DFT results

Formula; Space group; Case; Functional; Heat-carrier mean free path (median) [nm]; Median group velocity of heat-carrying phonons [km/s]; τ_median of heat-conducting phonons [ps]
ZnIn2SeS3; P1; at T = 300 K; r2SCAN+rVV10; 100; 2.1; 43
MnAlCr2Se6; R3; at T = 300 K; r2SCAN meta-GGA; 37; 2.4; 13
Mg2MnAl3S8; R-3m; at T = 300 K; r2SCAN meta-GGA; 48; 3.8; 11
scheelite-type ScVO4; I41/a; at T = 300 K; r2SCAN meta-GGA; 7.6; 3.5; 2.0